First-principles data

MGGAC predicts that NaScCdH6 (P-6) has a hole effective mass (harmonic mean over directions) of 1.745 m₀.

GAM predicts that BiSbSTeSe (Cm) has a hole effective mass (harmonic mean over directions) of 0.521 m₀.

SCAN+rVV10 predicts that K3ScNb2O8 (P-3m1) has a hole effective mass (harmonic mean over directions) of 2.907 m₀.

LDA gives AuSbO4 (I-4) a hole effective mass (harmonic mean over directions) of 2.014 m₀.

PBEsol gives SrBi2ZrO6 (R3) (remark: doubtful) a hole effective mass (harmonic mean over directions) of 2.650 m₀.

LDA predicts that ZrSi2C3 (Imm2) has a hole effective mass (harmonic mean over directions) of 0.795 m₀.

r2SCAN+D3(BJ) gives ordered AlTe0.5Se0.5 (P-6m2) a hole effective mass (harmonic mean over directions) of 0.433 m₀.

mBJ predicts that Cs2Sr2PBi (P4mm) (remark: doubtful) has a hole effective mass (harmonic mean over directions) of 1.171 m₀.

HSEsol predicts that Rb4Li2BiSb (Amm2) (remark: doubtful) has a hole effective mass (harmonic mean over directions) of 2.579 m₀.

HSE06 gives ordered Sr1.5Ca0.5SO (Cmmm) a hole effective mass (harmonic mean over directions) of 0.818 m₀.

r²SCAN predicts that ScAgS2 (P-421m) has a hole effective mass (harmonic mean over directions) of 0.600 m₀.

r2SCAN+D3(BJ) gives Hf2GeN4 (I-42d) a hole effective mass (harmonic mean over directions) of 0.865 m₀ and a maximum phonon frequency at Γ (simulation cell) of 802.0 cm-1.